Simulation summary

Po1 Se2 (space group C2/m) by optPBE-vdW → calculated Eg 0.42 eV